Simulation summary

monoclinic SnPb5S3TeSe2 [Cm] / r2SCAN meta-GGA / calculated bandgap: 0.68 eV
AgSbTe2 [Fd-3m], (110) surface, 15.0 Å film / mBEEF / calculated bandgap: 0.00 eV [experimental value: bulk AgSbTe2 (rocksalt, Fm-3m): band gap = 0.01 eV]
Ta5Ru, (010) thin film, approximately 14 Å thick, {110} in cubic notation / MS-B86bl / calculated bandgap: 0.00 eV
Ga2SnTe [I-42d], (110) surface, 8.7 Å film / HSE06 hybrid DFT / calculated bandgap: 0.94 eV
rhombohedral V3Mo2 [R-3m], (11-20) surface, 8.5 Å thick / MS-B86bl / calculated bandgap: 0.00 eV
tetragonal Cs2RuO2Cl4 [I4/mmm] / HISS+SOC / calculated bandgap: 4.03 eV
hexagonal NiCu [P63/mmc] / PBEsol+DMFT / calculated bandgap: 0.00 eV
inverse Heusler Mn2CoSb, (110) surface, 4.2 Å thick / SCAN+rVV10 / calculated bandgap: 0.00 eV